Compound; Space group; Method; Remark; Net magnetic moment [μB per atom]
tetragonal ordered Cd0.5Zn0.5Se; P-4m2; HSEsol; -; 0.00
orthorhombic CuNa2As; Cmcm; r²SCAN+rVV10; -; 0.00
tetragonal InMg2NaTe4; I-42m; r²SCAN+rVV10; -; 0.00
cubic La4Si3O12; I-43d; r²SCAN; -; 0.00
rhombohedral PtCdO3; R-3; HSE; -; 0.00
orthorhombic Ta2CuS4; Pmn21; r²SCAN; -; 0.00
monoclinic Cu3KS2; C2/m; r²SCAN; -; 0.00
triclinic Be2Tm2O5; P-1; r²SCAN; 4f moments left out; 0.00
BaAu2SnSe4; I222; r²SCAN; -; 0.00
Bi23MoSe30S6; Cm; r²SCAN+rVV10; the magnetic order is undecided; 0.05
triclinic W6GdLa3O23F; P1; r²SCAN; the magnetic order is undecided; 0.24
tetragonal Al2VTi; I4/mmm; r²SCAN; -; 0.09
monoclinic Sc4Ni5Mg10O21; C2/m; HSE; the magnetic order is undecided; 0.05
orthorhombic Al6MgGeP8; Pmn21; r²SCAN; -; 0.00
Mg3W2N6; C2/m; r²SCAN; -; 0.00
hexagonal Al12O17; P63/mmc; r²SCAN; -; 0.00
orthorhombic ScLiSiO4; Pnma; r²SCAN; -; 0.00
monoclinic AgLa6Sb5; C2/m; r²SCAN; -; 0.00
trigonal CuRu8; P-3m1; r²SCAN; -; 0.00
rhombohedral Co9W2Ti; R-3m; r²SCAN; -; 0.39
PtSi2; Fm-3m; r²SCAN; -; 0.00
Sn2TeSe; Pmc21; optB88-vdW; -; 0.00
LiCr2Mo3O12; P-1; HSE; -; 0.00
hexagonal diboron trioxide (B2O3); P-62c; r²SCANh; -; 0.00